Within r2SCAN+rVV10, the reaction O-InEt2* + H2O → O-InEt(OH)* + C2H6 (co-reactant's ligand exchange; following O-H* + InEt3 → O-InEt2* + C2H6; the grafted In is bonded to one O and two OH of the surface) on hydroxylated (010) surface of β-Ga2O3 with terminal and bridging OH densities of 5.8 and 5.8 nm⁻², respectively (1.37 nm² cell) is found to have an In-O bond length of the newly formed bond in the product of 2.49 Å and a H-O bond length of the newly formed bond in the product of 0.96 Å.

Within r2SCAN+rVV10, the reaction O-InMe2* + OH → O-InMe(OH)* + Me (ligand's substitution by a radical; following O-H* + InMe3 → O-InMe2* + CH4; the grafted In is bonded to one O and one OH of the surface) on α-cristobalite SiO2(101) with 4.9 single silanols per nm² (1.63 nm² cell) is found to have a length of the newly formed In–O bond in the product of 2.04 Å.